Computed values

## Ca3Cl2Cu2O4 (space group I4/mmm), at 300 K
r2SCAN results
lattice thermal conductivity (κl) along [100]: 4.9 W/m·K
lattice thermal conductivity along the b axis: 4.9 W/m·K
LTC along the c-axis: 1.2 W/m·K

## D024 HfPt3 (space group P6_3/mmc), free carriers (electrons)
r²SCAN+SOC results
remark: The undoped crystal's own electrons and holes change the coefficient by 10 μV/K or more up to 10²¹ per cm³ at 300 K, up to 10²¹ at 600 K and up to 10²¹ at 900 K, and the second set's often at heavier doping and lower temperature too. Those values hang on the overlap, and on giving electrons and holes the same relaxation time. HSE06 gives these bands no gap
Seebeck coefficient at 900 K and a carrier concentration of 1e+18 cm⁻³: -1 μV K⁻¹
Seebeck coefficient at 900 K and a carrier concentration of 1e+19 cm⁻³: -2 μV K⁻¹
Seebeck coefficient at 900 K and a carrier concentration of 1e+20 cm⁻³: -4 μV K⁻¹
Seebeck coefficient at 900 K and a carrier concentration of 1e+21 cm⁻³: -16 μV K⁻¹

## 6H-perovskite Ba3CoO9Sb2
r²SCAN+U and HSE06 results
frequency of the strongest IR mode: 656 cm-1
IIR of the strongest band: 2230 km/mol
total IR intensity: 9758 km/mol
max. polar LO freq.: 736 cm-1

## silver arsenate (space group R3c)
r2SCAN results
max. polar LO freq.: 813 cm-1

## HfNb3O6 (space group R-3)
r2SCAN results
Fröhlich α (electrons): 3.04
αh: 2.06
hole-polaron binding energy Eb: 150 meV
m* (hole polaron): 4.2 m0
effective LO phonon energy ħω_LO: 71 meV

## CaCuGaLaO5 (space group Cm)
r2SCAN results
remark: has imaginary modes
largest imaginary phonon frequency: -77 cm-1
maximum phonon frequency: 739 cm-1
zone-center wavenumber νLO of the highest longitudinal mode: 735 cm-1

## AgRhGeS4 (space group Imma)
r2SCAN results
one-dimensional r.m.s. amplitude of vibration of silver atoms at 298 K: 0.107 Å
one-dimensional r.m.s. amplitude of vibration of rhodium atoms at 298 K: 0.065 Å
one-dimensional r.m.s. amplitude of vibration of germanium atoms at 298 K: 0.083 Å
one-dimensional r.m.s. amplitude of vibration of sulfur atoms at 298 K: 0.078 Å

## TmBi2O4Br (space group P4/mmm), at 300 K
r2SCAN results
frequency at which the normalised accumulated lattice thermal conductivity for 100 nm crystallites reaches 50%: 71 cm-1
frequency at which the normalised accumulated lattice thermal conductivity for 100 nm crystallites reaches 90%: 328 cm-1